HfSe2/HfS2 vdW heterojunction by r2SCAN+rVV10 with HSE06 band edges → conduction-band edge of HfSe2 above that of HfS2 0.122 eV
InOBr/MoTe2 vdW heterojunction by r2SCAN+rVV10 with HSE06 band edges → conduction-band edge of InOBr above that of MoTe2 -0.559 eV
GaS/SbI3 vdW heterojunction by r2SCAN+rVV10 with HSE06 band edges → conduction-band edge of GaS above that of SbI3 0.510 eV
WSeTe/ZrSe2 vdW heterojunction by r2SCAN+rVV10 with HSE06 band edges (remark: unreliable, as it has next to no gap) → conduction-band edge of WSeTe above that of ZrSe2 1.38 eV
PtSSe/WSTe vdW heterojunction by r2SCAN+rVV10 with HSE06 band edges → conduction-band edge of PtSSe above that of WSTe -0.840 eV
WS2/ZrNI vdW heterojunction by r2SCAN+rVV10 with HSE06 band edges → conduction-band edge of WS2 above that of ZrNI 0.412 eV
Bi2Te3/In2Se3-tet vdW heterojunction by r2SCAN+rVV10 with HSE06 band edges → conduction-band edge of Bi2Te3 above that of In2Se3-tet -1.03 eV
InOCl/InSe vdW heterojunction by r2SCAN+rVV10 with HSE06 band edges → conduction-band edge of InOCl above that of InSe -0.376 eV
CaFI/HfSeS vdW heterojunction by r2SCAN+rVV10 with HSE06 band edges → conduction-band edge of CaFI above that of HfSeS 2.96 eV
ScOBr/GaSe vdW heterojunction by r2SCAN+rVV10 with HSE06 band edges → conduction-band edge of ScOBr above that of GaSe 0.0855 eV
HgI2/PtSTe vdW heterojunction by r2SCAN+rVV10 with HSE06 band edges → conduction-band edge of HgI2 above that of PtSTe -0.0596 eV
WSSe/PtSe2 vdW heterojunction by r2SCAN+rVV10 with HSE06 band edges → conduction-band edge of WSSe above that of PtSe2 0.725 eV
PdS2 on WTeS by r2SCAN+rVV10 with HSE06 band edges → conduction-band edge of PdS2 above that of WTeS 0.379 eV
Bi2Te2Se/MoTeS vdW heterojunction by r2SCAN+rVV10 with HSE06 band edges → conduction-band edge of Bi2Te2Se above that of MoTeS -0.283 eV
WSi2N4/HfNBr vdW heterojunction by r2SCAN+rVV10 with HSE06 band edges → conduction-band edge of WSi2N4 above that of HfNBr 1.09 eV
MoTe2 on PdSe2 by r2SCAN+rVV10 with HSE06 band edges → conduction-band edge of MoTe2 above that of PdSe2 -0.0801 eV
ZrNBr/MoSi2N4 vdW heterojunction by r2SCAN+rVV10 with HSE06 band edges → conduction-band edge of ZrNBr above that of MoSi2N4 -0.869 eV
Bi2Te2S on InSe by r2SCAN+rVV10 with HSE06 band edges → conduction-band edge of Bi2Te2S above that of InSe -0.873 eV
Mo0.5W0.5S2/ZrS2 vdW heterojunction by r2SCAN+rVV10 with HSE06 band edges → conduction-band edge of Mo0.5W0.5S2 above that of ZrS2 0.960 eV
CaI2 on WTe2 by r2SCAN+rVV10 with HSE06 band edges → conduction-band edge of CaI2 above that of WTe2 1.12 eV
GaS/WSeTe vdW heterojunction by r2SCAN+rVV10 with HSE06 band edges → conduction-band edge of GaS above that of WSeTe -0.351 eV
ZnPS3/SnS vdW heterojunction by r2SCAN+rVV10 with HSE06 band edges → conduction-band edge of ZnPS3 above that of SnS -0.389 eV
Mo0.5W0.5Se2/HfSe2 vdW heterojunction by r2SCAN+rVV10 with HSE06 band edges → conduction-band edge of Mo0.5W0.5Se2 above that of HfSe2 1.04 eV
Bi2Te3/MoTe2 vdW heterojunction by r2SCAN+rVV10 with HSE06 band edges (remark: unreliable, as it has next to no gap) → conduction-band edge of Bi2Te3 above that of MoTe2 -1.25 eV